Simulation summary

| Compound | Case | Functional | Remark | Result |
|---|---|---|---|---|
| CH₃OH(ads) → CH₃(ads) + OH(ads) on Al-terminated theta-CuAl₂(001) | - | harmonic transition-state theory on rev-vdW-DF2 | this method missed its lab check on barriers | log10 of the forward rate constant in s⁻¹ (200 °C) 3.5; log10 of the forward rate constant in s⁻¹ (300 °C) 5.4; log10 of the forward rate constant in s⁻¹ (400 °C) 6.9; log10 of the backward rate constant in s⁻¹ (300 °C, per site at unit coverages) -10.5; log10 of the reaction probability per collision from the gas (300 °C) -4.2 |
| CH₃N(CH)CH₂* dissociation to CH₃N(CH)CH* + H* at the (111) surface of nickel | - | harmonic transition-state theory on optB88-vdW//rev-vdW-DF2 | the same calculation in rev-vdW-DF2 missed its lab check on barriers | log10 of the forward rate constant in s⁻¹ (200 °C) 8.8; log10 of the forward rate constant in s⁻¹ (300 °C) 9.7; log10 of the forward rate constant in s⁻¹ (400 °C) 10.3; log10 of the backward rate constant in s⁻¹ (300 °C, per site at unit coverages) 7.6 |
| reaction Rh(cyclo[CH2CH2CHCHCH2CHCHCH])(EtCp)* → Rh(EtCp)* + cyclo[CH2CH2CHCHCH2CHCHCH]* on Rh(111) | - | harmonic transition-state theory on optB88-vdW//rev-vdW-DF2 | the same calculation in rev-vdW-DF2 missed its lab check on barriers; DFT didn't follow the whole path | log10 of the forward rate constant in s⁻¹ (200 °C) 1.8; log10 of the forward rate constant in s⁻¹ (300 °C) 3.8; log10 of the forward rate constant in s⁻¹ (400 °C) 5.1; log10 of the backward rate constant in s⁻¹ (300 °C, per site at unit coverages) 0.7 |
| the reaction Al(CH3CH(CH2)CH3)Cl2* → AlCl2* + CH3CH(CH2)CH3* on Al/Sc-terminated Al3Sc(111) | - | harmonic transition-state theory on r2SCAN+rVV10//rev-vdW-DF2 | the same calculation in rev-vdW-DF2 missed its lab check on barriers | log10 of the forward rate constant in s⁻¹ (200 °C) 3.0; log10 of the forward rate constant in s⁻¹ (300 °C) 4.7; log10 of the forward rate constant in s⁻¹ (400 °C) 5.9; log10 of the backward rate constant in s⁻¹ (300 °C, per site at unit coverages) 6.4; log10 of the reaction probability per collision from the gas (300 °C) 0.0 |
| reaction HCl* → Cl* + H* on Si-terminated C54-TiSi2(111) precovered with 10.3 Cl per nm² | surface cell area 1.36 nm² | harmonic transition-state theory on RPBE//rev-vdW-DF2 | the surface itself rearranges; the layer rearranges into a lower form than its reference; an adsorbed state may be short-lived; the layer has a lower arrangement that the search missed; counts from the reactant's rearranged layer; may include a further rebuilding of the surface; the saddle is mainly another motion than the bond's breaking | log10 of the forward rate constant in s⁻¹ (200 °C) -0.3; log10 of the forward rate constant in s⁻¹ (300 °C) 1.8; log10 of the forward rate constant in s⁻¹ (400 °C) 3.2; log10 of the backward rate constant in s⁻¹ (300 °C, per site at unit coverages) 2.8 |
| reaction IrCp(CO)2* → Ir(CO)2* + (Cp)* on Si-terminated IrSi(011) (axes b < a < c) | - | harmonic transition-state theory on rev-vdW-DF2 | this method missed its lab check on barriers | log10 of the forward rate constant in s⁻¹ (200 °C) 12.9; log10 of the forward rate constant in s⁻¹ (300 °C) 13.0; log10 of the forward rate constant in s⁻¹ (400 °C) 13.1; log10 of the backward rate constant in s⁻¹ (300 °C, per site at unit coverages) 3.3; log10 of the reaction probability per collision from the gas (300 °C) 0.0 |
| step in which adsorbed CH₃OH and adsorbed F react to give adsorbed CH₃O and adsorbed HF on Mo(321) | - | harmonic transition-state theory on r2SCAN+rVV10//rev-vdW-DF2 | the same calculation in rev-vdW-DF2 missed its lab check on barriers | log10 of the forward rate constant in s⁻¹ (200 °C, per site at unit coverages) 5.0; log10 of the forward rate constant in s⁻¹ (300 °C, per site at unit coverages) 6.3; log10 of the forward rate constant in s⁻¹ (400 °C, per site at unit coverages) 7.3; log10 of the backward rate constant in s⁻¹ (300 °C, per site at unit coverages) 9.5 |
| surface reaction AlH(CH₃)₂* + RuCl₄* ⟶ AlH(CH₃)₂Cl* + RuCl₃* on the Al-terminated RuAl(100) slab | - | harmonic transition-state theory on rev-vdW-DF2 | this method missed its lab check on barriers | log10 of the forward rate constant in s⁻¹ (200 °C, per site at unit coverages) 6.9; log10 of the forward rate constant in s⁻¹ (300 °C, per site at unit coverages) 7.9; log10 of the forward rate constant in s⁻¹ (400 °C, per site at unit coverages) 8.6 |
| CHC(CF₂)O* dissociation to CHC(CF)O* + F* at the (111) surface of copper | - | harmonic transition-state theory on RPBE//rev-vdW-DF2 | - | log10 of the forward rate constant in s⁻¹ (200 °C) 6.6; log10 of the forward rate constant in s⁻¹ (300 °C) 7.8; log10 of the forward rate constant in s⁻¹ (400 °C) 8.6; log10 of the backward rate constant in s⁻¹ (300 °C, per site at unit coverages) 8.0 |
| Al(CH₃)₂Cl_ads → Al(CH₃)₂_ads + Cl_ads on aluminum-terminated Al₃Ta(110) | - | harmonic transition-state theory on RPBE//rev-vdW-DF2 | the saddle is mainly another motion than the bond's breaking | log10 of the forward rate constant in s⁻¹ (200 °C) 7.6; log10 of the forward rate constant in s⁻¹ (300 °C) 8.5; log10 of the forward rate constant in s⁻¹ (400 °C) 9.2; log10 of the backward rate constant in s⁻¹ (300 °C, per site at unit coverages) 10.4; log10 of the reaction probability per collision from the gas (300 °C) -4.5 |
| *CH₂C → *CHC + *H on t-MoSi₂(112) (tetragonal phase, Si-terminated) | - | harmonic transition-state theory on optB88-vdW//rev-vdW-DF2 | the same calculation in rev-vdW-DF2 missed its lab check on barriers; the surface itself rearranges | log10 of the forward rate constant in s⁻¹ (200 °C) -1.5; log10 of the forward rate constant in s⁻¹ (300 °C) 1.1; log10 of the forward rate constant in s⁻¹ (400 °C) 2.9 |
| step in which adsorbed CH₃C(CH₂)C(CH₃)CHO and adsorbed O react to give adsorbed CH₃C(CH)C(CH₃)CHO and adsorbed OH on Ru(10-15) | - | harmonic transition-state theory on RPBE//rev-vdW-DF2 | - | log10 of the forward rate constant in s⁻¹ (200 °C, per site at unit coverages) -6.6; log10 of the forward rate constant in s⁻¹ (300 °C, per site at unit coverages) -3.1; log10 of the forward rate constant in s⁻¹ (400 °C, per site at unit coverages) -0.6; log10 of the backward rate constant in s⁻¹ (300 °C, per site at unit coverages) 5.9 |
| the reaction CH* → C* + H* on Ir(111) | - | harmonic transition-state theory on r2SCAN+rVV10//rev-vdW-DF2 | the same calculation in rev-vdW-DF2 missed its lab check on barriers | log10 of the forward rate constant in s⁻¹ (200 °C) 3.2; log10 of the forward rate constant in s⁻¹ (300 °C) 4.9; log10 of the forward rate constant in s⁻¹ (400 °C) 6.2; log10 of the backward rate constant in s⁻¹ (300 °C, per site at unit coverages) 7.2 |
| splitting of surface-bound Al(CH₃CH(CH₂)CH₃)Cl into adsorbed Al(CH₃CH(CH₂)CH₃) and one chlorine adatom on an Al₃Ti(110) slab terminated by aluminum | - | harmonic transition-state theory on r2SCAN+rVV10//rev-vdW-DF2 | the same calculation in rev-vdW-DF2 missed its lab check on barriers | log10 of the forward rate constant in s⁻¹ (200 °C) 10.0; log10 of the forward rate constant in s⁻¹ (300 °C) 10.5; log10 of the forward rate constant in s⁻¹ (400 °C) 10.8; log10 of the backward rate constant in s⁻¹ (300 °C, per site at unit coverages) 12.5 |
| the reaction MoO2(NH)Cl2* → MoO2Cl2* + NH* on Mo/N-terminated β-Mo2N(001) | - | harmonic transition-state theory on RPBE//rev-vdW-DF2 | - | log10 of the forward rate constant in s⁻¹ (200 °C) -4.6; log10 of the forward rate constant in s⁻¹ (300 °C) -1.5; log10 of the forward rate constant in s⁻¹ (400 °C) 0.6; log10 of the backward rate constant in s⁻¹ (300 °C, per site at unit coverages) -10.5 |
| the reaction Al(CH3)(Cp)* → Al(CH3)* + (Cp)* on Al/Co-terminated CoAl(110) | - | harmonic transition-state theory on RPBE//rev-vdW-DF2 | may include the slab's own magnetism | log10 of the forward rate constant in s⁻¹ (200 °C) 9.3; log10 of the forward rate constant in s⁻¹ (300 °C) 10.0; log10 of the forward rate constant in s⁻¹ (400 °C) 10.6; log10 of the backward rate constant in s⁻¹ (300 °C, per site at unit coverages) 9.0 |